DFT results

[PBE] TiTaNbCo9 (Amm2, No. 38), +2% uniaxial strain along [100], other dimensions held: mean nearest-neighbor separation = 2.542 Å, minimum distance from Co to its nearest neighbors = 2.521 Å, longest Co–X distance (X = first-shell neighbor) = 2.602 Å
[PBEsol] NbSi2 (I4/mmm, No. 139), on the lattice of WSi2: mean nearest-neighbor separation = 2.595 Å, ⟨dNN⟩ (Nb site, 10-fold coordination) = 2.615 Å
[r2SCAN] Hf2CN (C2/m, No. 12), on the lattice of Nb2CN: mean nearest-neighbor separation = 2.214 Å, ⟨dNN⟩ (Hf site, 6-fold coordination) = 2.225 Å
[PBE] Ga2SbAs (Pmm2), +2% biaxial strain in the (001) plane, other dimensions held: mean nearest-neighbor separation = 2.582 Å, minimum distance from Ga to its nearest neighbors = 2.529 Å, longest Ga–X distance (X = first-shell neighbor) = 2.734 Å
[PBE] Cd3Hg2S3Se2 (R3m, No. 160), -1.5% biaxial strain in the (0001) plane, other dimensions held: mean nearest-neighbor separation = 2.575 Å, minimum distance from S to its nearest neighbors = 2.543 Å, longest S–X distance (X = first-shell neighbor) = 2.581 Å
[PBEsol] MgZnTe2 (P3m1, No. 156), +1.6% biaxial strain in the (0001) plane, other dimensions held: mean nearest-neighbor separation = 2.696 Å, minimum distance from Te to its nearest neighbors = 2.652 Å, longest Te–X distance (X = first-shell neighbor) = 2.821 Å
[PBEsol] Al3GaP4 (Cm), +3.6% uniaxial strain along [010], other dimensions held: mean nearest-neighbor separation = 2.382 Å, minimum distance from Al to its nearest neighbors = 2.381 Å, longest Al–X distance (X = first-shell neighbor) = 2.404 Å
[PBEsol] HfN (P63/mmc, No. 194) (remark: doubtful): mean nearest-neighbor separation = 2.256 Å, lattice constant c = 5.400 Å
[PBE] InSbSeTe2, sheet, +0.5% biaxial strain in its plane: mean nearest-neighbor separation = 2.953 Å, out-of-plane distance between the outermost atoms = 6.793 Å, minimum distance from Sb to its nearest neighbors = 2.996 Å, longest Sb–X distance (X = first-shell neighbor) = 3.032 Å
[PBEsol] Co4GeSi3 (R3), -3% biaxial strain in the (10-10) plane, other dimensions held: mean nearest-neighbor separation = 2.268 Å, minimum distance from Ge to its nearest neighbors = 2.289 Å, longest Ge–X distance (X = first-shell neighbor) = 2.731 Å
[PBE+D3(BJ)] WZrS4 (P-6m2, No. 187), on the lattice of WMoS4: mean nearest-neighbor separation = 2.444 Å, ⟨dNN⟩ (Zr site, 6-fold coordination) = 2.484 Å
[r2SCAN] MgAg (Pm-3m), on the lattice of YAg: mean nearest-neighbor separation = 3.142 Å, ⟨dNN⟩ (Mg site, 8-fold coordination) = 3.142 Å
[PBE] MgZnO2 (P4/mmm, No. 123), -2.25% biaxial strain in the (100) plane, other dimensions held: mean nearest-neighbor separation = 2.097 Å, minimum distance from Zn to its nearest neighbors = 2.097 Å, longest Zn–X distance (X = first-shell neighbor) = 2.126 Å
[r2SCAN] WTi3Si3Ge (Pm, No. 6), +2.4% biaxial strain in the (001) plane, other dimensions held: mean nearest-neighbor separation = 2.636 Å, minimum distance from Si to its nearest neighbors = 2.602 Å, longest Si–X distance (X = first-shell neighbor) = 3.107 Å
[LDA] AlGa3N4 (Cm, No. 8), +4.5% shear strain between [001] and [010]: mean nearest-neighbor separation = 1.903 Å, minimum distance from Ga to its nearest neighbors = 1.916 Å, longest Ga–X distance (X = first-shell neighbor) = 1.943 Å
[LDA] In5GaN6 (P31m, No. 157), +3% uniaxial strain along [1-100], other dimensions held: mean nearest-neighbor separation = 2.069 Å, minimum distance from In to its nearest neighbors = 2.138 Å, longest In–X distance (X = first-shell neighbor) = 2.195 Å
[PBEsol] HfPtSe4, atomically thin sheet: mean nearest-neighbor separation = 2.554 Å, out-of-plane distance between the outermost atoms = 3.172 Å, cell parameter a = 3.705 Å, lattice parameter b = 6.091 Å, ⟨dNN⟩ (Pt site, 6-fold coordination) = 2.532 Å
[PBEsol] RuNiF6, atomically thin sheet (remark: not the ground state): mean nearest-neighbor separation = 1.939 Å, out-of-plane distance between the outermost atoms = 2.067 Å, cell parameter a = 5.260 Å, ⟨dNN⟩ (F site, 2-fold coordination) = 1.966 Å
[r2SCAN] Nb4AsP3 (Pmm2), +2% biaxial strain in the (001) plane, other dimensions held: mean nearest-neighbor separation = 2.577 Å, minimum distance from Nb to its nearest neighbors = 2.556 Å, longest Nb–X distance (X = first-shell neighbor) = 2.648 Å
[PBE+D3(BJ)] In2SbBi (P4mm, No. 99), +2.25% biaxial strain in the (001) plane, other dimensions held: mean nearest-neighbor separation = 3.096 Å, minimum distance from Sb to its nearest neighbors = 3.056 Å, longest Sb–X distance (X = first-shell neighbor) = 3.078 Å
[PBE] Ba2ZrTiO6 (I4mm), on the lattice of Pb2ZrTiO6: mean nearest-neighbor separation = 2.127 Å, ⟨dNN⟩ (Ba site, 4-fold coordination) = 2.839 Å
[PBEsol] HfZr3WC5 (R3m, No. 160), +3% uniaxial strain along [11-20], other dimensions held: mean nearest-neighbor separation = 2.275 Å, minimum distance from Hf to its nearest neighbors = 2.285 Å, longest Hf–X distance (X = first-shell neighbor) = 2.343 Å
[PBE] Cu2CdTiTe4 (I-42m, No. 121), +1% uniaxial strain along [110], other dimensions held: mean nearest-neighbor separation = 2.658 Å, minimum distance from Cd to its nearest neighbors = 2.876 Å, longest Cd–X distance (X = first-shell neighbor) = 2.878 Å
[PBEsol] ScVAs2 (R-3m, No. 166), +1.6% biaxial strain in the (0001) plane, other dimensions held: mean nearest-neighbor separation = 2.602 Å, minimum distance from V to its nearest neighbors = 2.565 Å, longest V–X distance (X = first-shell neighbor) = 2.565 Å